Simulation summary

We ran DFT-r2SCAN on ordered Ga0.4Al0.6Sb (11-20) (space group Cm) (6.5 Å film) and found that its electron affinity is 4.75 eV. When a neutral Sn vacancy in rock-salt SnTe (space group Fm-3m) (32-atom cell) is calculated with DFT-PBE (remark: doubtful), the net spin moment of the cell is 0.497 μB and the largest spin moment on one atom is 0.065 μB. We ran SevenNet-l3i5 (machine-learned potential) on neutral v_{Al} (site 3 of 3) in ordered Ga0.5Al1.5O3 (space group R3) (40-atom cell, from the pure elements) and found that its formation energy is 11.41 eV. When In2AlSb2As (space group Imm2) is calculated with DFT-PBEsol, the lattice constant a is 4.406 Å, the lattice constant b is 13.29 Å, the lattice constant c is 6.223 Å, the density is 5.242 g/cm³, the mean distance to the nearest neighbour is 2.615 Å and the shortest distance between two atoms is 2.540 Å. We ran DFT-r2SCAN on CsGeBr2Cl (space group Cm) and found that its hole mass (harmonic mean over directions) is 0.192 m_e and its energy of mixing from CsGeCl3 and CsGeBr3 in the R3m structure is 1.366 meV/atom. We ran PBE+D3(BJ) on a free-standing 2D crystal of h-GaTe (1 layer) and found that its formation energy is -0.24 eV per atom. We ran DFT-PBEsol on thenardite-type Ag2SO4 (010) (8.5 Å film) and found that its surface energy is 0.25 J/m². When Lu2Si4TaNbO16 (space group P-4m2) is calculated with MACE-MPA-0 (machine-learned potential), the transverse speed of sound in a polycrystal is 3.900 km/s and the elastic Debye temperature is 581.1 K.